First-principles data

Co2 In3 [P-3m1] | DFT (r2SCAN) (remark: doubtful) | lowest q = 0 optical phonon frequency ν_opt (minus sign if imaginary) 93.31 cm^-1